Within optB88-vdW+U, MgZn4S3Se2 in #160 (uniaxial strain ∥ [1-100]: +3.6%) is found to have an energy relative to the unstrained cell of 6.368 meV/atom and a uniaxial stress, positive in tension of 2.688 GPa.
Within MACE-MPA-0 (machine-learned potential), Sc2ZrAg3 in #123 is found to have an elastic constant C44 of 43.26 GPa and a Poisson's ratio (Hill average) of 0.347.
CsBrI2 in #166 was studied in r2SCAN, where its density equals 4.193 g/cm³, its mean distance to the nearest neighbour equals 3.047 Å, its lattice constant a equals 6.938 Å, its lattice constant c equals 13.30 Å and its mean distance from the I site to its first shell of neighbours equals 2.769 Å.
YHBr2 in #194 was studied in LDA, where its calculated smallest direct gap equals 3.309 eV.
Ba2CaZn3O3S3 in #146 (ε_biax = -3% in the (0001) plane) was studied in r2SCAN, where its lowest optical phonon at the zone centre (negative if imaginary) equals 59.42 cm⁻¹, its mean electronic relative permittivity equals 4.614, its long-wavelength refractive index (mean over directions) equals 2.148 and its birefringence (extraordinary less ordinary index) equals -0.174.
Within LDA, NiCuPb2 in P-3m1 (on the lattice of NiCuSb2) is found to have a lowest optical phonon at the zone centre (negative if imaginary) of 99.95 cm⁻¹.
MnRh2Ga in #225 (uniaxial strain ∥ [001]: -1.5%) was studied in MACE-MPA-0 (machine-learned potential), where its lowest optical phonon at the zone centre (negative if imaginary) equals 182.4 cm⁻¹.
Within GAM, MgPdCuGa in #216 (with the lattice vectors of MgPdCuSi) is found to have a density of states within about 0.2 eV of the Fermi level of 0.284 states/eV per atom and a mean Fermi velocity of 11.24 10⁵ m/s.
Within PET-OMat-S (machine-learned potential), Ti6IrBi in #200 is found to have a formation energy of -0.33 eV/atom.
Within r²SCAN+rVV10, beta1-Ni3Si is found to have a volume of 10.3 Å³/atom.
Within LDA, Rh4Ni in #12 is found to have a density of states within about 0.4 eV of the Fermi level of 1.495 states/eV per atom, a spin polarisation near the Fermi level of -6.00 % and a largest spin moment on one atom of 0.407 μB.
InMnVBr6 in #149 was studied in HISS, where its calculated band gap equals 0.00 eV.